First-principles data

With Boltzmann equation in PET-MAD, on a structure that the potential relaxed and DFT didn't, we obtain for SrZnI4 (P2_1/c) (temperature: 300) a mode-averaged relative phonon linewidth ⟨Γ/ω⟩ (MLFF + BTE, 300 K) of 11.74 %. Calculations on GaAlF6 (C2/m) with DFT-r2SCAN yield an atomic volume of 12.8 Å^3/atom. Calculations on CoNiB (Fmmm) with DFT-r2SCAN yield a calculated band gap of 0.00 eV. Calculations on LiBaIrF6 (F-43m) with DFT-HSE06 (remark: with a line 98% as strong at 588 cm⁻¹) yield a position of the strongest Raman peak (HSE06) of 91 cm⁻¹. Calculations on Li5Pd4Pt (P-6m2) with phonons alone in PBEsol, at 300 K, with spin-orbit coupling yield a phonon-limited electrical resistivity at 300 K including spin-orbit coupling of 4.05 μΩ cm and an electron MFP at 300 K, SOC included of 29.0 nm. Calculations on demicheleite-(I) (BiSI) (temperature: 900, bands: hse06, carriers: electrons, doping: 19) with AMSET without the carriers' screening of phonons (r2SCAN's bands fitted to HSE06's, with spin-orbit coupling) yield a μn at 900 K from AMSET of 3 cm² V⁻¹ s⁻¹, a second-best-axis μn at 900 K computed with AMSET of 1 cm² V⁻¹ s⁻¹, a POP share of the total electron scattering rate at 900 K (pure crystal) of 96 %, a polar optical phonon scattering rate of electrons in the pure crystal at 900 K of 663.6 per ps, an electron drift mobility μ computed using AMSET at a carrier density of 10¹⁹ cm⁻³ and 900 K of 3 cm² V⁻¹ s⁻¹ and an electrical conductivity at an electron concentration of 10¹⁹ cm⁻³ and 900 K (AMSET) of 4 S/cm. With r2SCANh, we obtain for Li5Sc4MoIr4AuSn5 (I-4) a calculated band gap of 1.21 eV. Calculations on NbS2 (R-3m) with rev-vdW-DF2 yield an atomic volume of 19.6 Å^3/atom.